We ran transition-state theory on rev-vdW-DF2//r2SCAN+rVV10 (no better than guessing on published processes) on the initial uptake of tricarbonyl(trimethylenemethane)ruthenium after the inhibitor trimethoxy(propyl)silane (100 Pa; a full layer wherever it stays) on Si(100)-(2×1) with H-Si-Si-H dimers versus OH-terminated amorphous SiO₂ (4.1 groups/nm²) (partial pressure of the precursor: 10 Pa) (remark: this method missed its lab check on sticking probabilities; first steps on ideal surfaces, not a film's selectivity; one patch of a glass that a learned potential made; the limits are for a further step that takes 1 s or no time; the reference surface relaxed to a lower form; the slab has a lower form; this approach missed its lab check on selectivity; uptake on H-terminated Si is rough) and found that its lower limit of log10 of the uptake rate on H-terminated Si over that on SiO2 (250 °C) is -6.9, its lower limit of log10 of the uptake rate on H-terminated Si over that on SiO2 (350 °C) is -6.5, its upper limit of log10 of the uptake rate on H-terminated Si over that on SiO2 (250 °C) is -4.6 and its upper limit of log10 of the uptake rate on H-terminated Si over that on SiO2 (350 °C) is -1.4.